Simulation summary

We ran r2SCAN on InGe14Si3 (P31m) (mid pair) (remark: doubtful: the cell, or its vacuum, may be too small for this result) and found that its defect–defect interaction energy (negative if attractive) is -0.070 eV.